DFT results

CH2 adsorbed on the α-quartz SiO2 (0001) surface (9.7 geminal silanols nm⁻²), coverage 0.70 per nm², reacted: CH3O (with OH from the surface, on Si) | r2SCAN+rVV10 (remark: this method missed its lab check; other products may be lower) | reactive adsorption energy from the gas (negative if exothermic): -2.53 eV
trifluoroacetylacetone (enol) adsorbed on Si(100)-(2×1), with one H on each dimer atom, coverage 0.85 per nm², reacted: C5H6O2F3 (with H from the surface, on Si), 1 O-H bond opened and 1 O-H bond formed | rev-vdW-DF2//r2SCAN+rVV10 (remark: not checked against measurements; other products may be lower) | reactive adsorption energy from the gas (negative if exothermic): -1.24 eV